Computed values

## WTiSiGe3 (C2)
MGGAC results
theoretical band gap: 0.00 eV

## HfTiMoNi (P4mm), (110) surface, 9.0 Å film
HISS+SOC results
density of states within about 0.2 eV of the Fermi level: 0.587 states/eV per atom

## HfSnS<sub>4</sub> (C2/m, no. 12), neutral vacancy on the Hf sublattice (VHf), 36 atoms per supercell, pure elements as reference
MACE-MPA-0+D3(BJ) (machine-learned potential) results
remark: doubtful
formation energy: 7.16 eV

## Pt<sub>2</sub>B (010) surface (Fddd, no. 70), 4.3 Å thick
PBEsol results
work function: 5.67 eV

## ZrCu2Zn10 (P-1)
r2SCAN+SOC results
density of states within about 0.4 eV of the Fermi level: 0.267 states/eV per atom

## Ba<sub>3</sub>SrMg<sub>2</sub>Si<sub>4</sub>O<sub>14</sub> (Cm, no. 8)
LMBJ results
electron effective mass: 0.60 electron masses

## Ga<sub>5</sub>Al<sub>3</sub>Se<sub>7</sub>S (P3m1, no. 156)
r2SCAN+D3(BJ) results
lattice constant a: 3.728 Å
lattice constant c: 32.25 Å

## Ca4AgAu2Bi (R-3m)
HSE06 results
elastic Debye temperature: 174.9 K

## Rb<sub>3</sub>KAg<sub>2</sub>P<sub>2</sub> (Pm, no. 6), Hg replacing Ag (HgAg), on 1 of 8 sublattice sites
r2SCAN results
remark: doubtful: two programs disagree under PBEsol
mean distance from the doped site to its 2 nearest neighbours: 2.477 Å

## Ni2CuAl5 (R3m)
r2SCAN results
volume: 13.6 Å³ per atom

## CdHgZnS<sub>3</sub> (100) surface (P2<sub>1</sub>, no. 4), 12.0 Å thick
HISS results
electron affinity: 4.02 eV

## InSb<sub>3</sub>STe<sub>5</sub> (Cm, no. 8), two-dimensional structure, layer count 1
rVV10 results
electron effective mass: 0.14 electron masses

## Li<sub>8</sub>TeSe<sub>3</sub>O<sub>16</sub> (P2, no. 3)
GW (G0W0@r2SCAN) results
theoretical widest gap near the Fermi level: 5.239 eV
theoretical gap between filled and empty levels: 5.239 eV

## In4Sn3O12 (P1), Hg substituting for In (site 3 of 4), 1 in 8
r2SCAN+D3(BJ) results
net spin moment of the cell: 1 μB
largest spin moment on one atom: 0.239 μB

## ordered Sr<sub>0.5</sub>Ca<sub>0.5</sub>O (I4<sub>1</sub>/amd, no. 141)
PBEsol results
formation energy: -2.92 eV per atom

## CrRu<sub>5</sub>Al<sub>4</sub> (110) surface (P4/mmm, no. 123), 4.2 Å thick
PBEsol results
work function: 4.81 eV